compound & symmetry & functional & result \\
\hline
SrBaNF & R3m & HSE06 & calculated band gap 2.81 eV \\
strontium copper gold germanide SrCuAuGe2 & I-4m2 & r2SCAN & interband ε2 (3 eV) 15; interband ε2 (5 eV) 6.9 \\